{"compound": "ScNiCu", "space_group": "Imma", "method": "LDA", "near-Fermi-level density of states (DOS, window half-width ≈ 0.2 eV) [states/eV per atom]": 0.613}
{"compound": "Y2PtZn", "space_group": "P4/mmm", "method": "HSE06", "lowest zone-center optical phonon frequency (negative if imaginary) [1/cm]": 85.71}